1. K2RhInH6 (#225): HSE calculated band gap Eg 1.2 eV
2. TiNiCu (#107): r2SCAN+rVV10 calculated band gap Eg 0.0 eV
3. HfZrSe3S3 (#6): HSE calculated band gap Eg 1.3 eV
4. Ca2AuN (#63): r²SCAN calculated band gap Eg 0.0 eV